Simulation summary

Within DFT-PBE, monoclinic Mg6ZnCd3O10 (Pm) is found to have a crystal density of 5.422 g cm⁻³, an average nearest-neighbor distance ⟨dNN⟩ of 2.164 angstrom, a lattice parameter a of 5.405 angstrom, a lattice constant b of 3.114 angstrom, a c-axis length of 13.02 angstrom and a conventional unit-cell parameter β of 97.98 deg.

Hf3VO8 (C2/m) was studied in DFT-PBEsol, where its crystal density equals 8.401 g cm⁻³, its average nearest-neighbor distance ⟨dNN⟩ equals 1.991 angstrom, its lattice parameter a equals 9.452 angstrom, its lattice constant b equals 6.276 angstrom, its c-axis length equals 4.761 angstrom and its conventional unit-cell parameter β equals 90.20 deg.